Bi2Te2Se, 2D sheet, 2L, θ = 180°, Te atop Te / LDA / theoretical smallest direct gap 0.801 eV